niobium iridium boride (NbIrB3) [Cmcm, No. 63], (0 0 1) surface, 7.9 Å film
functional: r2SCAN
average nearest-neighbor distance ⟨d_NN⟩: 1.999 angstrom
slab thickness between the outermost nuclei: 6.463 angstrom
minimum interatomic distance: 1.735 angstrom

ScPtSn intermetallic, slab cut parallel to the (110) plane, about 9 Å thick
functional: HSE06
E_vac − E_F: 3.7 eV

HgSbP(11-20) surface [P3m1, No. 156], 5.8 Å film
functional: N12-SX
calculated band gap: 1.1 eV

francium zirconium telluride (Fr4ZrTe4) [Fmm2, No. 42]
functional: r2SCAN
calculated band gap: 2.4 eV

strontium copper oxide (SrCu2O2) [I41/amd, No. 141]
functional: r2SCAN
calculated widest band gap in the vicinity of the Fermi level: 2.121 eV
calculated electronic gap between occupied and empty levels: 2.121 eV
observed: optical gap 3.3 eV (tetragonal, direct, approximate)

calcium gallium oxide (CaGa4O7) [C2/c, No. 15], substitutional ruthenium impurity at the gallium site (Ru_{Ga}) (site 2 of 2), 1 in 16
functional: BEEF-vdW
total magnetic moment per cell: 1 Bohr magnetons

barium palladium germanide (BaPd2Ge) [P63/mmc, No. 194], (11-20) surface, 4.4 Å film
functional: r2SCAN
calculated band gap: 0.0 eV

MoIr [P4/mmm], (110) surface, 9.7 Å film
functional: r2SCAN+D3(BJ)-ATM
electronic density of states near the Fermi level (within about 0.2 eV): 0.879 states/eV per atom

RuPt4Pd [P4/mmm]
functional: PET-OMat-S (machine-learned potential)
C44: 89.25 GPa
isotropic Poisson ratio (VRH): 0.343
longitudinal acoustic velocity (polycrystalline average): 4.361 km/s
S-wave velocity of the polycrystalline material: 2.131 km/s
Debye temperature Θ_D from the average sound velocity: 287.6 K

uranium chromium nitride (U2CrN3) [Immm, No. 71], (0 1 0) surface, 7.4 Å film
functional: TM
remark: doubtful: it includes the strain energy of another functional's geometry
surface energy: 2.3 J m-2

MgPtIn4 [I4/mcm], Al substituting for Pt, 1 in 4
functional: r2SCAN
lattice parameter a: 6.987 angstrom
lattice parameter c: 11.11 angstrom
average bond length at the dopant site (10 nearest neighbors): 2.977 angstrom
ΔV/V (per-atom volumes): 2.077 %

MgPd3Cu2 intermetallic [P-3m1, No. 164], (10-10) surface, 11.1 Å film
functional: PBEsol
surface energy: 1.9 J m-2

Ru4CoNi3 intermetallic [Imm2, No. 44]
functional: r2SCAN
calculated band gap: 0.0 eV

Au3CuSn4 [P-3m1], neutral Au vacancy (site 4 of 4), 48-atom cell, from the pure elements
functional: HSE06
remark: doubtful: it includes the strain energy of another functional's geometry
E_f: 0.5 eV

ordered SnS0.25Se1.75 [Cm, No. 8], 2D sheet, 1 layer
functional: r2SCAN+D3(BJ)
formation enthalpy: -0.4 eV per atom

chromium titanium hafnium nitride (CrTiHfN3) [P3m1, No. 156], (11-20) surface, 9.2 Å film
functional: r2SCAN
remark: not the ground state
E_vac − E_F: 3.5 eV